Computed values

* gas-phase addition of HBr to OsO4 to form OsO3(OH)Br: ωB97X-D3(BJ) Hirshfeld charge on the Os in the first reactant 0.97 e, H-Br distance (reacting bond in the second reactant) 1.42 Å, H-Br Mayer bond order (reacting bond in the second reactant) 0.99